a 3-atom Sn cluster on Cu(111), unreacted with the surface / RPBE (remark: the same calculation in r2SCAN+rVV10 missed its lab check) / energy of the heaped or upright form less the flat-lying form 1.06 eV